Computed values

orthorhombic Cd3Zn2SeTe4 [Imm2, #44] was studied in DFT-HSE06, where its calculated bandgap equals 1.54 eV.